Relaxed structures from a DFT study of these cases:
- an O vacancy with added H near the interface of amorphous Al2O3 on amorphous SiO2
- an O vacancy near the interface of amorphous Al2O3 on amorphous SiO2

They can include metastable forms and reference structures, such as a clean host or a free molecule. Learned potentials proposed many of the starting structures, and made any amorphous part.

A periodic cell (Al52HO147Si35, charge +3), relaxed in HSE06:
235
Lattice="11 0 0 0 11 0 0 0 24.3453" pbc="T T T"
Al 5.447 1.045 0.092
Al 2.58 2.926 0.116
O 2.989 6.369 0.177
Si 7.194 7.469 0.277
O 4.233 8.793 0.344
O 1.105 2.014 0.375
Si 8.957 5.184 0.43
O 4.121 2.135 0.53
Al 6.105 4.899 0.606
O 2.321 10.321 0.595
Al 0.829 0.282 0.727
Al 10.608 2.885 0.866
Al 9.987 7.745 1.118
O 7.728 4.391 1.206
O 8.223 8.333 1.238
O 9.6 1.582 1.282
O 6.158 6.655 1.296
Al 3.821 10.172 1.494
O 5.252 0.183 1.698
O 2.709 3.741 1.746
O 9.624 6.068 1.672
O 2.003 8.006 1.652
Al 2.583 6.377 1.933
O 5.508 4.088 2.032
Al 4.226 2.959 2.174
O 0.039 3.719 2.394
O 10.678 8.52 2.453
O 0.677 10.922 2.499
Al 8.577 1.287 2.593
Al 1.404 9.268 2.731
Al 7.794 9.107 2.829
O 7.595 10.825 2.799
Al 7.142 4.06 3.01
Al 5.617 6.736 3.042
O 7.13 2.239 3.138
Al 10.263 5.151 3.057
O 3.214 9.962 3.127
Al 5.965 0.838 3.233
Al 1.635 3.774 3.182
O 1.508 5.653 3.17
O 3.873 6.558 3.183
O 4.43 1.963 3.617
O 6.434 8.211 3.589
O 8.759 4.396 3.728
Al 0.359 0.887 3.914
O 9.656 1.407 4.012
O 1.587 2.116 3.987
O 6.292 5.405 4.006
O 8.803 8.509 4.118
Al 10.471 7.961 4.207
O 1.158 8.586 4.325
O 2.925 4.058 4.405
O 10.273 6.23 4.427
Al 2.942 5.816 4.633
Al 3.866 10.343 4.717
O 5.602 10.892 4.723
Al 3.14 2.365 4.981
Al 7.453 8.11 5.282
Al 9.094 5.164 5.396
O 0.336 10.908 5.445
Al 9.402 2.376 5.463
O 3.015 0.62 5.621
O 10.679 3.55 5.584
O 3.419 8.888 5.646
Al 6.089 5.829 5.782
O 7.874 6.412 5.782
O 4.253 5.678 5.851
Al 1.639 8.484 5.98
O 7.998 9.803 6.025
O 8.193 3.543 6.054
O 1.902 6.692 6.072
O 5.908 7.607 6.192
O 10.535 8.446 6.18
Al 6.58 10.852 6.249
Al 9.766 10.318 6.328
Al 1.616 0.261 6.628
O 9.462 1.123 6.697
O 3.329 2.991 6.783
Al 4.571 8.484 6.883
O 10.003 5.561 6.986
O 5.948 4.461 7.051
O 6.755 1.368 7.165
Al 7.02 3.12 7.235
Al 10.775 4.027 7.24
Al 4.195 4.514 7.236
O 5.455 9.955 7.173
Al 10.159 7.217 7.388
O 1.77 9.681 7.458
Al 1.868 6.018 7.684
O 1.145 1.517 7.762
O 1.349 4.353 7.912
O 10.155 10.334 8.094
Al 2.298 2.843 8.333
Al 10.344 1.201 8.355
O 9.947 3.019 8.427
O 3.455 5.791 8.366
O 0.626 7.062 8.45
O 8.963 7.807 8.537
O 4.021 8.742 8.62
O 7.425 10.175 8.723
Al 5.74 9.552 8.92
Al 7.063 0.916 8.966
O 8.039 5.16 8.998
Al 8.961 9.495 9.041
O 7.024 2.88 9.11
O 4.075 3.582 9.123
Al 2.575 9.617 9.065
Al 7.742 6.798 9.313
O 5.474 0.302 9.532
Al 8.765 3.699 9.546
O 6.289 7.861 9.498
O 8.713 1.169 9.775
O 2.852 0.162 9.882
Al 5.644 3.633 10.011
O 1.731 2.806 10.101
Al 3.562 5.121 10.095
O 0.08 0.675 10.181
Al 0.622 7.234 10.177
O 1.812 8.624 10.461
O 5.314 5.336 10.561
O 2.142 6.228 10.559
O 9.315 9.764 10.707
Si 9.631 0.312 10.876
Al 4.448 0.62 10.929
Al 1.652 1.164 10.877
O 9.692 3.9 11.01
O 7.708 6.824 11.114
Al 5.866 7.055 11.116
O 10.285 7.161 11.19
O 5.374 2.391 11.28
Si 2.694 7.572 11.439
O 4.239 7.683 11.368
Al 1.329 3.681 11.639
O 3.128 4.132 11.797
O 5.394 10.619 12.007
O 3.047 0.968 12.107
O 7.405 3.727 12.088
Si 8.993 7.006 12.125
O 9.529 0.794 12.39
O 0.735 2.133 12.353
Si 8.969 4.144 12.438
O 0.776 4.984 12.611
Si 6.173 2.863 12.672
O 1.993 7.399 12.858
O 9.01 5.646 12.984
O 6.113 7.6 12.994
O 8.624 8.211 13.14
Si 10.4 1.815 13.305
O 6.654 1.536 13.418
Si 3.585 4.02 13.402
H 5.237 7.62 13.397
Si 5.864 0.095 13.458
O 9.563 3.161 13.548
O 5.201 3.893 13.463
Si 1.505 6.005 13.624
Si 3.124 1.06 13.767
O 2.993 2.659 14.048
Si 7.26 8.429 13.968
O 2.918 5.304 14.124
O 6.816 9.968 14.098
O 4.517 0.447 14.296
O 1.959 0.179 14.404
O 10.669 1.195 14.738
O 0.476 6.479 14.729
O 7.217 7.736 15.381
Si 0.865 0.492 15.572
Si 10.88 6.517 16.233
O 0.368 10.173 16.286
O 9.701 5.427 16.421
O 1.525 1.479 16.618
O 10.216 7.954 16.558
Si 6.896 7.853 16.98
O 1.132 6.258 17.19
O 5.375 7.354 17.166
Si 10.669 9.249 17.411
O 7.123 9.421 17.39
O 8.152 1.179 17.633
O 1.685 3.771 17.629
O 7.737 6.696 17.704
Si 8.796 5.482 17.779
O 8.135 3.997 17.922
O 3.166 8.301 17.917
Si 1.767 2.226 18.016
O 9.469 10.006 18.146
Si 1.878 5.255 18.199
O 3.438 5.69 18.183
Si 4.217 7.115 18.248
Si 7.982 10.608 18.16
O 3.236 1.909 18.618
Si 7.986 2.525 18.595
O 0.669 8.82 18.582
O 9.78 5.986 18.958
Si 2.196 8.953 19.026
O 0.692 1.718 19.133
O 6.504 2.304 19.23
O 2.56 10.493 19.18
O 7.284 10.8 19.615
O 1.178 5.284 19.662
Si 3.296 0.783 19.781
O 9.05 2.493 19.834
O 4.777 7.247 19.779
O 4.796 0.43 20.141
Si 6.296 0.982 20.155
Si 10.73 5.747 20.243
O 2.442 8.14 20.397
Si 0.793 1.387 20.736
Si 3.783 7.516 21.034
O 2.391 1.274 21.053
O 9.838 4.73 21.11
O 0.023 0.069 21.246
Si 9.606 3.166 21.208
O 0.033 6.921 21.267
O 0.071 2.568 21.558
O 6.568 1.386 21.673
O 3.482 6.201 21.903
O 4.438 8.602 22.039
O 9.91 8.979 22.162
O 8.56 2.895 22.406
Si 0.029 7.869 22.549
Si 10.118 10.533 22.492
O 8.699 0.282 22.619
Si 7.734 1.557 22.762
O 1.514 8.375 22.933
O 2.635 4.082 23.235
Si 3.552 5.388 23.284
Si 5.12 9.2 23.333
O 5.124 10.771 23.352
O 5.09 5 23.62
O 6.542 8.454 23.582
O 7.986 6.226 23.929
O 10.496 7.221 23.944
O 10.796 10.573 23.945
O 6.986 1.738 24.185
O 10.04 4.194 24.226
Al 2.463 8.38 24.336

A periodic cell (Al52HO147Si35, charge +1), relaxed in HSE06:
235
Lattice="11 0 0 0 11 0 0 0 24.3453" pbc="T T T"
Al 5.467 1.014 0.097
Al 2.564 2.854 0.117
Si 7.14 7.415 0.22
O 4.014 8.89 0.239
O 1.033 2.02 0.306
O 3.127 6.08 0.342
Si 8.898 5.178 0.371
O 4.137 2.102 0.47
Al 6.017 4.773 0.562
O 2.255 10.567 0.668
Al 0.596 0.393 0.907
Al 10.629 2.937 0.877
O 7.686 4.342 1.123
Al 9.935 7.746 1.117
O 8.19 8.317 1.137
O 6.127 6.499 1.155
O 9.769 1.494 1.336
Al 3.792 10.179 1.544
O 9.54 6.054 1.629
O 1.908 8.12 1.563
O 5.211 0.218 1.728
O 2.664 3.502 1.811
Al 2.578 6.512 1.904
O 5.476 3.978 2.021
Al 4.22 2.816 2.169
O 0.056 3.764 2.397
O 10.61 8.479 2.506
Al 8.613 1.262 2.61
Al 7.57 9.1 2.716
O 0.598 10.928 2.658
O 5.971 8.514 2.757
Al 1.285 9.253 2.831
O 7.604 10.836 2.779
Al 7.119 4.045 2.944
Al 5.57 6.855 2.875
Al 10.144 5.128 3.004
O 7.145 2.218 3.101
O 3.067 9.973 3.127
Al 1.664 3.826 3.231
O 1.586 5.695 3.157
O 3.849 6.668 3.173
Al 6.001 0.784 3.287
O 4.427 1.897 3.67
O 8.718 4.339 3.704
O 6.367 5.527 3.819
O 8.552 8.419 3.994
Al 0.35 0.928 4.08
O 9.629 1.389 4.058
O 1.58 2.185 4.114
O 10.224 6.209 4.341
Al 10.292 7.952 4.252
O 3.021 4.148 4.448
O 0.971 8.627 4.479
Al 2.943 5.909 4.593
Al 3.808 10.394 4.649
O 5.541 10.735 4.709
Al 3.191 2.412 5.043
Al 9.222 5.064 5.434
Al 9.266 2.368 5.482
O 10.582 3.516 5.528
O 6.263 7.723 5.45
O 3.468 8.853 5.474
Al 6.316 5.857 5.575
O 0.275 10.893 5.59
O 2.992 0.599 5.659
Al 7.996 8.152 5.651
O 4.382 6.201 5.853
O 8.036 6.32 6.01
Al 1.821 8.43 5.97
O 8.138 3.574 6.063
O 1.912 6.682 6.065
Al 4.776 8.008 6.209
O 9.863 8.333 6.18
O 7.907 9.919 6.201
Al 6.347 10.765 6.345
Al 9.645 10.395 6.475
Al 1.622 0.235 6.702
O 6.398 1.426 6.722
O 3.438 3.072 6.727
O 5.869 4.515 6.748
O 9.413 1.2 6.757
O 10.306 5.549 6.836
Al 6.833 3.043 7.106
Al 10.872 3.955 7.193
O 5.39 9.39 7.233
Al 4.189 4.724 7.251
O 1.883 9.565 7.45
O 1.13 1.605 7.67
O 1.468 4.35 7.721
Al 9.789 6.983 7.657
Al 1.715 6.076 7.761
O 9.993 10.464 8.226
Al 2.42 2.931 8.28
O 3.442 6.151 8.264
Al 10.385 1.318 8.351
O 9.966 3.1 8.466
O 0.439 7.119 8.492
O 8.657 8.114 8.553
O 8.666 5.618 8.758
O 7.058 3.304 8.88
O 3.979 3.881 8.965
Al 5.712 9.242 8.969
Al 2.464 9.614 9.167
Al 8.712 9.752 9.21
O 7.013 10.392 9.249
Al 8.692 3.953 9.402
Al 7.741 6.889 9.424
O 6.137 7.632 9.505
O 5.054 1.486 9.588
O 2.365 0.261 9.679
O 4.185 9.684 9.684
O 1.776 2.855 9.948
Al 5.505 3.422 9.885
Al 3.644 5.455 10.06
O 10.81 0.971 10.157
O 1.757 5.581 10.208
Al 6.626 0.972 10.326
Al 0.696 7.02 10.267
O 5.46 5.191 10.438
O 1.901 8.417 10.394
Al 4.066 0.335 10.532
O 8.323 1.34 10.45
Al 1.458 1.351 10.799
O 9.243 9.944 10.833
O 9.234 4.068 11.038
Si 9.528 0.488 11.101
O 3.978 6.997 11.063
O 10.26 7.349 11.11
O 7.735 6.703 11.152
Al 5.825 6.802 11.228
O 6.168 2.692 11.35
Al 1.51 4.033 11.288
O 5.667 0.068 11.615
O 3.261 4.128 11.749
Si 2.924 8.036 11.712
O 2.955 0.822 11.906
Si 9.034 7.117 12.117
O 0.846 2.357 12.198
H 3.504 9.245 12.272
O 0.775 4.979 12.541
O 9.867 0.793 12.633
Si 9.028 4.359 12.607
O 1.94 7.31 12.733
O 5.919 7.692 12.733
Si 6.383 3.077 12.909
O 7.492 4.186 13.051
O 9.338 5.865 13.056
O 8.498 8.281 13.079
Si 5.951 0.232 13.249
Si 10.674 2.031 13.316
Si 3.548 3.943 13.357
O 6.731 1.621 13.548
O 9.802 3.327 13.546
Si 3.096 0.971 13.553
O 5.122 3.816 13.586
Si 1.51 5.951 13.561
Si 6.994 8.393 13.708
O 6.75 9.995 13.82
O 4.51 0.34 13.947
O 2.95 2.534 13.918
O 2.858 5.197 14.116
O 2.011 0.075 14.326
O 0.559 6.471 14.719
O 0.05 1.585 14.806
O 6.952 7.794 15.2
Si 1.01 0.523 15.532
O 0.248 10.262 16.134
Si 10.938 6.479 16.192
O 9.765 5.383 16.394
O 10.307 7.93 16.515
O 1.811 1.244 16.712
Si 6.829 7.837 16.806
O 1.15 6.167 17.191
O 5.375 7.268 17.221
Si 10.68 9.289 17.29
O 7.086 9.402 17.272
O 7.773 6.706 17.469
O 8.129 1.165 17.564
O 1.68 3.637 17.679
Si 8.795 5.488 17.695
O 8.136 3.995 17.893
O 3.159 8.21 17.907
O 9.442 9.971 18.041
Si 7.957 10.57 18.043
Si 1.865 2.095 18.066
Si 1.863 5.15 18.2
O 3.423 5.589 18.216
Si 4.202 7.022 18.271
Si 8 2.505 18.539
O 0.711 8.965 18.475
O 3.314 1.887 18.756
O 9.711 6.017 18.932
Si 2.215 8.914 19
O 0.777 1.528 19.16
O 6.544 2.269 19.235
O 2.712 10.404 19.254
O 7.298 10.741 19.522
O 1.108 5.221 19.639
O 9.09 2.442 19.763
O 4.709 7.158 19.822
Si 3.369 0.72 19.876
Si 6.371 0.926 20.14
O 4.87 0.402 20.241
Si 10.669 5.725 20.202
O 2.354 8.034 20.35
Si 0.847 1.318 20.787
O 2.434 1.181 21.139
Si 9.633 3.118 21.14
O 9.774 4.692 21.05
Si 3.701 7.477 21.058
O 10.982 6.869 21.269
O 0.076 0.058 21.436
O 0.124 2.581 21.467
O 6.723 1.273 21.649
O 3.433 6.217 22.012
O 4.349 8.668 21.95
O 9.885 8.939 22.192
O 8.642 2.814 22.376
Si 0.014 7.823 22.545
Si 10.157 10.454 22.633
O 8.776 0.239 22.831
Si 7.799 1.51 22.797
O 1.49 8.417 22.857
O 2.606 3.995 23.214
Si 3.555 5.284 23.328
Si 5.017 9.189 23.289
O 5.19 10.754 23.333
O 5.107 4.809 23.495
O 6.387 8.361 23.554
O 8.019 6.243 23.833
O 10.568 7.21 23.978
O 10.833 10.357 24.108
O 7.006 1.733 24.187
O 9.999 4.181 24.211
Al 2.186 8.895 24.317

A periodic cell (Al52HO147Si35, net moment 1 μB), relaxed in HSE06:
235
Lattice="11 0 0 0 11 0 0 0 24.3453" pbc="T T T"
Al 2.409 8.469 0.043
Al 5.413 1.039 0.097
Al 2.511 2.904 0.156
O 2.933 6.355 0.227
Si 7.139 7.411 0.299
O 1.039 1.975 0.388
O 4.205 8.77 0.366
O 4.079 2.13 0.5
Si 8.905 5.149 0.453
Al 6.024 4.809 0.638
O 2.374 10.347 0.586
Al 0.854 0.244 0.779
Al 10.517 2.815 0.9
O 7.673 4.358 1.208
O 6.073 6.545 1.225
Al 9.882 7.766 1.221
O 9.477 1.522 1.273
O 8.123 8.304 1.28
Al 3.844 10.114 1.578
O 5.21 0.239 1.733
O 9.593 6.046 1.656
O 1.937 8.053 1.702
O 2.66 3.641 1.798
Al 2.43 6.373 1.949
O 5.466 4.031 2.088
Al 4.191 2.893 2.186
O 10.932 3.57 2.439
O 0.643 10.884 2.541
O 10.596 8.503 2.588
Al 8.547 1.274 2.663
O 1.218 5.564 2.908
Al 7.483 9.087 2.863
Al 1.319 9.222 2.891
O 7.535 10.835 2.866
Al 7.159 4.108 3.047
Al 10.325 5.162 3.034
Al 5.459 6.796 2.964
O 5.885 8.464 3.018
O 7.114 2.265 3.179
Al 1.547 3.737 3.193
O 3.712 6.467 3.214
O 3.111 9.998 3.161
Al 5.961 0.865 3.296
O 4.382 1.963 3.665
O 8.78 4.41 3.731
O 6.337 5.56 3.919
Al 0.345 0.855 3.98
O 1.567 2.09 4.025
O 9.647 1.389 4.051
O 8.501 8.365 4.081
Al 10.298 7.958 4.315
O 10.272 6.228 4.426
O 2.771 4.115 4.46
O 1.041 8.569 4.523
Al 3.865 10.392 4.701
Al 3.058 5.797 4.817
O 5.578 10.942 4.796
Al 3.103 2.381 5.04
Al 9.419 2.37 5.505
Al 9.239 5.096 5.452
O 3.591 8.821 5.46
O 0.271 10.884 5.503
O 2.965 0.588 5.639
O 10.659 3.586 5.609
Al 6.247 5.849 5.742
Al 7.918 8.089 5.743
O 4.427 5.745 5.866
O 8 6.285 5.93
O 6.157 7.689 6.022
Al 1.952 8.406 6.005
O 8.211 3.506 6.051
O 7.967 9.916 6.143
O 2.028 6.644 6.157
O 9.943 8.369 6.166
Al 9.704 10.38 6.431
Al 6.493 10.866 6.36
Al 1.591 0.203 6.693
O 3.461 2.976 6.743
Al 4.724 8.375 6.698
O 9.475 1.171 6.764
O 6.041 4.465 6.99
O 10.223 5.602 6.978
O 6.721 1.369 7.248
Al 7.087 3.137 7.3
Al 10.865 4.022 7.304
Al 4.319 4.498 7.318
O 5.432 9.886 7.299
O 1.836 9.583 7.386
Al 10.175 7.218 7.565
O 1.135 1.55 7.707
O 1.49 4.305 7.81
Al 1.949 6.006 7.894
O 3.945 8.3 8.243
O 10.031 10.318 8.165
Al 2.414 2.827 8.337
O 3.63 5.81 8.325
Al 10.339 1.228 8.424
O 10.041 3.047 8.532
O 0.692 7.149 8.521
O 8.857 7.87 8.561
O 8.394 5.179 8.832
Al 5.633 9.128 9.005
Al 6.957 1.01 9.08
O 7.123 2.98 9.106
O 4.07 3.586 9.103
Al 2.843 9.443 9.054
O 7.125 10.193 9.082
Al 8.782 9.544 9.153
Al 7.839 6.658 9.374
O 6.328 7.576 9.509
O 2.608 0.19 9.579
Al 8.765 3.702 9.609
O 8.656 1.154 9.719
O 5.366 1.342 9.783
O 1.776 2.755 10.065
Al 5.574 3.267 10.143
Al 3.844 5.364 10.088
O 10.973 0.726 10.151
O 1.895 5.576 10.176
O 4.491 9.689 10.202
Al 0.892 7.074 10.343
O 5.613 5.114 10.443
O 2.086 8.456 10.429
Al 4.165 0.347 10.519
Al 1.559 1.165 10.837
O 9.23 9.828 10.793
Si 9.539 0.38 10.892
O 7.877 6.589 11.146
O 4.12 6.923 11.095
O 10.385 7.252 11.108
O 9.274 3.759 11.236
Al 1.701 4.092 11.2
Al 5.977 6.785 11.19
O 5.981 2.759 11.746
Si 3.063 7.978 11.724
O 3.402 4.173 11.786
O 3.121 0.78 11.899
Si 9.153 6.993 12.11
O 9.376 0.961 12.364
O 0.854 1.762 12.376
O 0.856 4.75 12.538
O 1.908 7.13 12.512
H 3.57 9.043 12.567
O 6.069 7.752 12.655
Si 9.157 4.188 12.785
O 9.499 5.736 13.041
O 8.645 8.163 13.1
Si 6.395 3.157 13.226
Si 10.518 1.707 13.269
O 7.645 4.122 13.327
Si 6.133 0.333 13.386
Si 3.657 3.998 13.417
Si 3.209 0.959 13.549
Si 1.504 5.862 13.494
O 10.002 3.162 13.702
Si 7.13 8.416 13.658
O 6.957 10.032 13.827
O 4.603 0.249 13.939
O 3.126 2.534 13.873
O 5.192 4.052 13.866
O 6.709 1.737 13.981
O 2.847 5.202 14.142
O 2.136 0.128 14.405
O 10.669 0.838 14.621
O 0.562 6.474 14.627
O 6.97 7.812 15.15
Si 0.96 0.426 15.478
Si 10.965 6.531 16.114
O 9.798 5.441 16.376
O 10.323 7.982 16.445
O 0.682 10.14 16.381
O 1.382 1.62 16.46
Si 6.85 7.911 16.745
O 1.194 6.275 17.112
O 5.375 7.436 17.215
O 7.162 9.473 17.178
Si 10.754 9.249 17.346
O 7.758 6.758 17.422
O 8.171 1.242 17.49
O 1.746 3.792 17.69
Si 8.812 5.572 17.663
Si 1.736 2.214 17.898
O 8.158 4.075 17.862
O 9.514 10.069 17.947
O 3.155 8.356 17.983
Si 8.013 10.645 17.954
Si 1.877 5.303 18.187
O 3.435 5.748 18.241
Si 4.224 7.174 18.285
O 3.205 1.748 18.406
Si 8.002 2.571 18.469
O 0.612 8.775 18.629
O 9.702 6.153 18.899
O 0.695 1.697 19.052
O 6.525 2.325 19.121
Si 2.136 8.918 19.094
O 2.478 10.445 19.375
O 7.296 10.803 19.413
O 1.083 5.381 19.605
Si 3.288 0.784 19.702
O 9.057 2.488 19.715
O 4.762 7.275 19.832
O 4.807 0.452 20.005
Si 6.324 0.969 20.005
Si 10.634 5.837 20.191
O 2.376 8.038 20.424
Si 0.829 1.493 20.674
O 2.445 1.455 20.941
O 9.692 4.776 20.956
Si 9.568 3.204 21.083
Si 3.742 7.489 21.079
O 0.112 0.204 21.319
O 0.079 2.712 21.409
O 10.945 6.885 21.352
O 6.624 1.289 21.535
O 3.476 6.17 21.952
O 4.364 8.613 22.065
O 9.985 9.066 22.07
O 8.535 2.895 22.281
Si 10.176 10.596 22.508
O 8.746 0.325 22.641
Si 0.006 7.914 22.582
Si 7.716 1.559 22.678
O 1.519 8.353 22.947
O 2.512 4.085 23.29
Si 3.476 5.362 23.345
Si 5.093 9.164 23.36
O 5.168 10.734 23.37
O 6.495 8.374 23.564
O 4.993 4.883 23.655
O 7.992 6.214 23.929
O 10.436 7.405 24.009
O 10.829 10.556 23.969
O 6.903 1.792 24.054
O 9.973 4.138 24.242

A periodic cell (Al52HO147Si35, net moment 1 μB), relaxed in HSE06:
235
Lattice="11 0 0 0 11 0 0 0 24.3453" pbc="T T T"
Al 2.342 8.465 0.039
Al 5.362 1.008 0.124
Al 2.486 2.894 0.139
O 2.862 6.329 0.202
Si 7.107 7.427 0.271
O 4.142 8.741 0.341
O 1.012 1.963 0.364
Si 8.868 5.16 0.435
O 4.069 2.154 0.505
Al 5.969 4.826 0.611
O 2.323 10.322 0.607
Al 0.804 0.236 0.774
Al 10.491 2.817 0.867
O 9.46 1.514 1.23
O 7.62 4.365 1.169
O 6.039 6.554 1.184
Al 9.839 7.756 1.229
O 8.083 8.308 1.266
Al 3.799 10.055 1.594
O 5.132 0.203 1.738
O 9.533 6.038 1.66
O 1.839 8.019 1.683
O 2.614 3.666 1.766
Al 2.364 6.343 1.917
O 5.41 4.101 2.094
Al 4.152 2.933 2.184
O 10.896 3.563 2.413
O 0.583 10.884 2.531
Al 8.493 1.278 2.606
O 10.505 8.525 2.598
Al 7.41 9.105 2.848
O 7.478 10.848 2.811
O 1.186 5.548 2.947
Al 5.42 6.795 2.915
Al 1.232 9.212 2.868
Al 7.111 4.121 3.02
Al 10.295 5.154 3.018
O 5.808 8.47 2.958
O 7.063 2.28 3.107
O 3.672 6.464 3.149
Al 1.505 3.698 3.186
O 3.044 9.902 3.168
Al 5.912 0.862 3.287
O 4.38 1.97 3.637
O 8.737 4.388 3.729
O 1.603 2.028 3.934
O 6.353 5.63 3.913
Al 0.285 0.887 3.959
O 9.571 1.38 4.013
O 8.397 8.43 4.112
O 10.157 6.279 4.345
Al 10.187 8.01 4.346
O 2.769 4.084 4.403
O 0.951 8.603 4.516
Al 3.011 5.778 4.724
Al 3.826 10.331 4.676
O 5.52 10.828 4.714
Al 3.122 2.363 4.994
Al 9.138 5.199 5.391
Al 9.369 2.402 5.453
O 10.814 3.372 5.479
O 0.215 10.909 5.495
O 2.958 0.563 5.611
O 3.546 8.849 5.609
Al 6.206 5.966 5.737
O 4.384 5.765 5.77
Al 7.889 8.223 5.817
O 7.981 6.4 6.006
O 1.954 6.621 6.034
Al 1.865 8.372 5.956
O 8.371 3.684 6.145
O 6.104 7.772 6.132
O 9.825 8.357 6.217
O 7.933 10.039 6.168
Al 6.458 0.031 6.281
O 6.57 1.691 6.514
Al 9.651 10.454 6.478
Al 1.569 0.187 6.615
O 3.484 3.012 6.676
O 9.481 1.258 6.771
O 10.313 5.532 6.765
Al 4.734 8.555 6.857
O 6.05 4.611 6.969
Al 10.887 3.936 7.121
Al 7.044 3.183 7.165
Al 4.298 4.611 7.226
O 1.699 9.539 7.366
O 5.555 10.027 7.38
O 1.223 1.498 7.71
O 1.48 4.269 7.72
Al 1.795 5.98 7.718
Al 9.838 6.952 7.662
Al 2.492 2.872 8.244
O 3.489 5.978 8.222
O 10.001 10.498 8.232
Al 10.472 1.313 8.371
O 10.083 3.1 8.501
O 0.518 7.013 8.475
O 4.004 8.62 8.487
O 8.74 8.112 8.57
O 8.748 5.639 8.774
O 7.229 3.257 8.955
O 4.101 3.774 8.959
Al 2.519 9.388 8.991
Al 5.669 9.416 9.11
Al 8.789 9.735 9.26
Al 8.828 3.976 9.434
Al 7.799 6.915 9.448
O 7.147 10.414 9.421
O 6.261 7.779 9.624
O 5.239 1.478 9.683
O 2.677 10.971 9.754
O 1.962 2.72 9.949
Al 5.633 3.392 9.915
Al 3.751 5.416 9.978
O 0.005 0.866 10.166
O 1.86 5.478 10.233
Al 0.774 6.904 10.247
Al 6.826 0.972 10.42
O 5.56 5.197 10.394
O 1.947 8.324 10.38
Al 4.288 0.316 10.642
O 8.53 1.316 10.581
Al 1.662 1.21 10.785
O 9.429 9.867 10.856
Si 9.732 0.401 11.139
O 9.354 4.088 11.066
O 4.045 6.945 11.059
O 10.352 7.265 11.108
O 7.82 6.64 11.18
Al 5.895 6.829 11.219
Al 1.669 3.926 11.301
O 6.338 2.722 11.416
O 5.848 0.113 11.743
Si 2.966 7.971 11.683
O 3.403 4.029 11.79
O 3.123 0.793 11.962
Si 9.126 7.062 12.123
O 1.013 2.283 12.182
H 3.573 9.21 12.16
Si 9.16 4.337 12.637
O 0.922 4.889 12.563
O 10.103 0.676 12.675
O 5.994 7.722 12.734
O 2.035 7.271 12.774
Si 6.523 3.086 12.98
O 7.639 4.187 13.143
O 9.481 5.84 13.093
O 8.586 8.228 13.093
Si 10.845 1.98 13.303
Si 6.11 0.245 13.366
Si 3.677 3.906 13.394
O 9.931 3.249 13.511
Si 3.243 0.944 13.611
Si 1.621 5.891 13.577
O 6.867 1.645 13.664
O 5.251 3.813 13.651
Si 7.085 8.378 13.718
O 6.905 9.987 13.906
O 4.653 0.322 14.043
O 3.088 2.502 13.987
O 2.982 5.166 14.143
O 2.149 0.042 14.372
O 0.211 1.606 14.818
O 0.663 6.383 14.75
O 6.999 7.754 15.206
Si 1.134 0.524 15.551
Si 10.984 6.479 16.19
O 0.33 10.288 16.154
O 9.801 5.398 16.427
O 10.354 7.948 16.443
O 1.923 1.256 16.733
Si 6.848 7.828 16.806
O 5.39 7.263 17.229
O 1.152 6.218 17.258
Si 10.703 9.294 17.257
O 7.084 9.399 17.266
O 7.794 6.712 17.496
O 8.143 1.168 17.551
O 1.708 3.68 17.665
Si 8.826 5.501 17.724
O 8.168 4.002 17.915
O 3.171 8.234 17.9
O 9.446 9.968 17.986
Si 7.963 10.571 18.024
Si 1.899 2.142 18.064
Si 1.86 5.178 18.242
O 3.421 5.622 18.274
Si 4.211 7.05 18.281
Si 8.001 2.501 18.535
O 0.699 8.946 18.467
O 3.319 1.951 18.817
O 9.72 6.043 18.973
Si 2.207 8.938 18.977
O 0.771 1.589 19.117
O 6.521 2.262 19.182
O 2.679 10.445 19.184
O 7.294 10.749 19.501
O 1.089 5.203 19.677
O 9.059 2.41 19.782
O 4.713 7.221 19.831
Si 3.346 0.725 19.874
Si 6.345 0.928 20.105
O 4.849 0.371 20.205
Si 10.651 5.708 20.259
O 2.35 8.093 20.35
Si 0.802 1.339 20.737
O 9.703 4.668 21.046
O 2.378 1.136 21.129
Si 3.679 7.496 21.056
Si 9.607 3.091 21.159
O 10.925 0.11 21.285
O 0.13 2.615 21.448
O 10.978 6.79 21.384
O 6.654 1.327 21.609
O 3.381 6.183 21.93
O 4.324 8.611 22.033
O 9.922 8.943 22.105
O 8.651 2.732 22.404
Si 10.085 10.479 22.533
Si 0 7.837 22.6
O 8.63 0.14 22.739
Si 7.725 1.466 22.788
O 1.502 8.342 22.912
O 2.486 4.056 23.251
Si 3.419 5.356 23.315
Si 5.034 9.159 23.342
O 5.099 10.731 23.365
O 6.447 8.387 23.544
O 4.948 4.902 23.619
O 7.979 6.24 23.903
O 10.812 10.501 23.957
O 6.887 1.725 24.14
O 10.473 7.349 24.051
O 9.952 4.162 24.236
